First-principles data

crystal & system & theory & remark & binding energy (positive if bound) relative to interstitial F 5.4 Å into the amorphous In3GaZn2O8 (Fermi level at the VBM of amorphous In3GaZn2O8) [eV] & binding energy (positive if bound) relative to interstitial F 5.4 Å into the amorphous In3GaZn2O8 (Fermi level at mid-gap of amorphous In3GaZn2O8) [eV] & binding energy (positive if bound) relative to interstitial F 5.4 Å into the amorphous In3GaZn2O8 (Fermi level at the CBM of amorphous In3GaZn2O8) [eV] \\
\hline
O vacancy with added F near the amorphous HfO2/amorphous In3GaZn2O8 interface & 2.9 Å into the a-In3GaZn2O8 from interface 1 & r2SCAN & one site in one model; includes a wider rearrangement of the stack; a lower structure may be missing; not checked against measurements & 1.02 & 1.83 & 1.83 \\